At the PET-MAD-S 1.6+D3(BJ) (machine-learned potential) level, SnPt2S3Se3 in P3m1, no. 156 shows a lowest zone-center optical phonon frequency (negative if imaginary) of 26.82 1/cm.

At the GAM level, Ca2MgSbBi in Cmc21 shows a lowest zone-center optical phonon frequency (negative if imaginary) of 13.40 1/cm.

According to DFT (PBEsol), TlNaCdS2 in P2/c, no. 13 has a lowest zone-center optical phonon frequency (negative if imaginary) of -75.25 1/cm.

At the rigid-ion Morse (force field) level, Mg2NiO3 in P-3m1, no. 164 shows a lowest zone-center optical phonon frequency (negative if imaginary) of 168.4 1/cm.

At the PET-OMat-S (machine-learned potential) level, TaNbRe4Mo2 in P-4m2, no. 115 shows a lowest zone-center optical phonon frequency (negative if imaginary) of 58.59 1/cm.

At the PET-OMat-S (machine-learned potential) level, VRuCoAl in P4mm, no. 99 shows a lowest zone-center optical phonon frequency (negative if imaginary) of 171.1 1/cm.

At the DFT (PBEsol) level, RePt3 in P63/mmc, no. 194 shows a lowest zone-center optical phonon frequency (negative if imaginary) of 68.75 1/cm.

At the SevenNet-l3i5 (machine-learned potential) level, RbSnTe2 in I4/mcm, no. 140 shows a lowest zone-center optical phonon frequency (negative if imaginary) of -54.96 1/cm.